Q: What does PBEsol give for zinc-blende InP (F-43m)?
A: The distance from P to In (the 4 nearest In) is 2.57 Å and the stretching force constant between P and In (the 4 nearest In) is 5.6 eV/Å².